Within r2SCAN meta-GGA, Sb₃Te₂ (C2/m, No. 12) is found to have a unit-cell parameter a of 7.491 Å, a b-axis lattice constant of 4.297 Å, a c lattice constant of 10.57 Å, a D_calc of 6.387 g/cc, a mean nearest-neighbor separation of 3.003 Å and an average distance from Te to its 6 nearest neighbors of 3.284 Å.